Simulation summary

Ni on La's site in hexagonal La2O3 (space group P-3m1) was studied in HSE06 (remark: less sure for a partly filled d or f shell; r2SCAN misplaces the host's 4f levels; the carriers may be the host's own; a charge may not be stable; the host's gap may be too narrow; this method missed its lab check), where its (3+/2+) thermodynamic transition level above the valence band edge equals 0.82 eV and its (3+/2+) thermodynamic transition level below the conduction band edge equals 4.45 eV.

Lithium incorporated on the silicon sublattice in α-Si3N4 (6c site, 4-fold coordinated by nitrogen, average site–N distance 1.74 Å) was studied in r2SCAN with HSE06 band edges + a polaron self-interaction correction (remark: an unsure finite-size correction; a charge may not be stable; the host's gap may be too narrow), where its (2-/3-) thermodynamic transition level above the valence band edge equals 2.88 eV and its (2-/3-) thermodynamic transition level below the conduction band edge equals 3.26 eV.

Within r2SCAN+rVV10+SOC, Y_Se in free-standing monolayer 2H-MoSe2 (remark: such values missed their lab check) is found to have a (+/0) thermodynamic transition level above the valence band edge of 0.24 eV, a (+/0) thermodynamic transition level below the conduction band edge of 1.22 eV, a (+1/0) charge transition level relative to the vacuum level of -5.24 eV, a (0/-) thermodynamic transition level above the valence band edge of 1.18 eV, a (0/-) thermodynamic transition level below the conduction band edge of 0.28 eV and a (0/-1) charge transition level relative to the vacuum level of -4.30 eV.

Carbon incorporated on the oxygen sublattice in YAG (Al5Y3O12) (space group Ia-3d, cubic) was studied in DD-RSH-CAM (remark: the host's gap may be too wide), where its (4+/2+) thermodynamic transition level above the valence band edge equals 4.01 eV, its (4+/2+) thermodynamic transition level below the conduction band edge equals 4.07 eV, its (2+/+) thermodynamic transition level above the valence band edge equals 4.20 eV, its (2+/+) thermodynamic transition level below the conduction band edge equals 3.89 eV, its (-/2-) thermodynamic transition level above the valence band edge equals 6.24 eV and its (-/2-) thermodynamic transition level below the conduction band edge equals 1.85 eV.

Gold incorporated on the gallium sublattice in beta-Ga2O3 (space group C2/m, monoclinic) (most stable configuration of each charge state) was studied in HSE06 (remark: not checked against measurements), where its (+/0) thermodynamic transition level above the valence band edge equals 1.98 eV, its pressure dependence of the (+1/0) level above EV, d(ET − EV)/dP equals 17 meV/GPa and its pressure coefficient of EC − ε(+1/0) equals 30 meV/GPa.

Within HSE06, B on N's site in wurtzite AlN (space group P63mc) (remark: the host's gap may be too narrow) is found to have a (4+/3+) thermodynamic transition level above the valence band edge of 1.34 eV, a (4+/3+) thermodynamic transition level below the conduction band edge of 4.26 eV, a (+/0) thermodynamic transition level above the valence band edge of 2.00 eV, a (+/0) thermodynamic transition level below the conduction band edge of 3.60 eV, a (0/-) thermodynamic transition level above the valence band edge of 2.85 eV and a (0/-) thermodynamic transition level below the conduction band edge of 2.75 eV.

Within HSE06, iron incorporated on the silicon sublattice in Si2ON2 (space group Cmc2_1, orthorhombic) (remark: less sure for a partly filled d or f shell; the host's gap may be too narrow; this method missed its lab check) is found to have a (+/0) thermodynamic transition level above the valence band edge of 0.20 eV, a (+/0) thermodynamic transition level below the conduction band edge of 6.39 eV, a (0/-) thermodynamic transition level above the valence band edge of 1.12 eV, a (0/-) thermodynamic transition level below the conduction band edge of 5.48 eV, a (-/2-) thermodynamic transition level above the valence band edge of 4.65 eV and a (-/2-) thermodynamic transition level below the conduction band edge of 1.95 eV.

Within G₀W₀@r2SCAN + r2SCAN relaxation energies, silicon incorporated on the nitrogen sublattice in YAl3N4 (yttrium aluminum nitride) (space group Cm, monoclinic) (chemically ordered alloy, 2a site, 4 Al neighbors, mean bond length 2.02 Å) (remark: a lower state may be missing; the host's gap may be too narrow; not converged with the cell's size; not checked against measurements) is found to have a (0/-) thermodynamic transition level above the valence band edge of 2.13 eV.